First-principles data

We ran r²SCAN on Pt3Ni4 in Immm and found that its mean atomic volume is 12.8 Å^3/atom.
We ran optB88-vdW on substitutional Na on the Zr site in ordered Hf0.5Zr0.5As0.5P0.5 in P63mc, hexagonal (1 in every 8 substituted) (remark: doubtful: it includes the strain energy of another functional's geometry) and found that its energy of substitution is 2.43 eV.